DFT results

We ran RPBE//r2SCAN+rVV10 on the reaction O-La(C5H5)2* + H2O → O-La(C5H5)(OH)* + CpH (co-reactant's ligand exchange; following O-H* + LaCp3 → O-La(C5H5)2* + CpH; the grafted La is bonded to two O and two OH of the surface) on α-cristobalite SiO$_{2}$(101) surface with 4.9 single silanol groups/nm² (1.63 nm² supercell) (remark: r2SCAN+rVV10 missed its lab check on barriers; a lower path may exist) and found that its reaction barrier with respect to the adsorbed initial state is 0.84 eV, its energy of the activated complex with the isolated reactants taken as zero is 0.46 eV, its reverse barrier from the adsorbed products is 0.46 eV and its overall ΔE‡ including the desorption step (greatest rise from any state to any that follows it) is 0.84 eV.